DFT (LDA) run on barium strontium titanium oxide BaSrTi2O6 (No. 38) finished: calculated Eg = 1.78 eV; vs measured: Ba0.5Sr0.5TiO3 (alloy, Pm-3m): optical gap 3.05 eV (film, spin-coated at 5500 rpm on Si, annealed at 850 C, Tauc plot from reflectance)
DFT-PBEsol run on magnesium cobalt oxide MgCo4O8 (No. 160) finished: a-axis lattice constant = 5.603 angstrom, c-axis lattice parameter = 14.26 angstrom, ρ = 4.987 g/cm3, ⟨dNN⟩ = 1.851 angstrom
PET-OMat-S (machine-learned potential) run on gallium aluminum arsenide Ga2AlAs3 (No. 156) finished: enthalpy of formation = -0.38 eV/atom
DFT-PBE run on Co2OS (No. 187), under an applied pressure of 10 GPa finished: density of states within about 0.2 eV of the Fermi energy = 0.567 states/eV per atom, mean Fermi velocity ⟨vF⟩ = 1.936 10⁵ m/s